{"formula": "GaAs", "case": "manganese interstitial, q = +2, spin state 2S = 5", "xc": "HSE06", "Mn–As distance to the 4 nearest As neighbors [Å]": 2.53, "Mn–As bond-stretching stiffness for each of the 4 As atoms closest to Mn [eV/Å²]": 4.5, "Mn–Ga distance to the 6 nearest Ga neighbors [Å]": 2.93, "Mn–Ga bond-stretching stiffness for each of the 6 Ga atoms closest to Mn [eV/Å²]": 1.6}